At the r2SCAN level, CsKTeI4 (Pmmm) shows a density of 3.83 g/cm³, an energy above competing phases of 52 meV/atom and a cohesive energy of 2.31 eV/atom.